First-principles data

Cu₉Ga₂Sc (C2/m, No. 12), Zn_Ga, sublattice concentration 1/6 by PBEsol -> substitution energy 0.18 eV